DFT results

compound; space group; theory; remark; formation enthalpy [eV atom⁻¹]
Mn₆RuPdN₂; P4/mmm; DFT-r2SCAN; doubtful: it includes the strain energy of another functional's geometry; -0.29
TaWMo₂Se₈; P6̄m2; PET-OMat-S (machine-learned potential); doubtful: it includes the strain energy of another functional's geometry; -0.65
ZrHfO₄; C2; DFT-PBE; -; -3.29
LiPO2; P4mm; DFT-r2SCAN; doubtful: it includes the strain energy of another functional's geometry; -1.38